DFT results

- Nb2C (diniobium carbide) [P-3m1], (10-10) slab, 21.7-Å-thick slab: GGA-PBE DOS within ~0.2 eV of EF 0.590 states/eV per atom
- TiSi [Cmmm], (100) surface, 14.5 Å film: PW91 DOS within ~0.2 eV of EF 0.661 states/eV per atom